Simulation summary

formula  system  theory  remark  quadrupole coupling C_Q of ¹¹⁵In [MHz]
InGaZnO4 in the amorphous phase  In atom (bonded to 5 O; 2.75 Å from the defect) at interstitial H (charge -1; as H on metal; nearest metals In at 1.8 Å, Zn at 2.0 Å, In at 2.2 Å, In at 2.7 Å and Zn at 2.8 Å)  LAK on r2SCAN geometries  such values missed their lab check, which had only other elements; a learned potential made the glass; usually not the lowest form at this charge  276